r²SCAN predicts that zinc blende GaN:As with As on 2.08% of anion sites (σ = 0, Ga48N47As supercell) (remark: not checked against measurements) has a cell parameter a of 4.522 Å.